First-principles data

Al4Cu5Ni (Cm), Al_Cu⁰ (next to 6 Al, 4 Cu and 2 Ni), 30-site supercell by HSEsol => DOS within ~0.4 eV of EF 0.228 states/eV per atom
HfNb2TaO8 (Pmmm) by DFT-PBEsol => DOS within ~0.4 eV of EF 0.450 states/eV per atom